DFT results

| compound | space group | theory | result |
|---|---|---|---|
| CsTi$_{3}$O(PO$_{4}$)(P$_{2}$O$_{7}$)$_{2}$ | Cm | r2SCAN | energy above hull 0.0 meV/atom; cohesive energy 5.81 eV/atom; density 3.01 g/cm³ |
| LiTl$_{2}$MnF$_{6}$ | I4/mmm | r2SCAN+U | energy above hull 10 meV/atom; density 6.87 g/cm³; formation energy with spin-orbit coupling -2.514 eV/atom |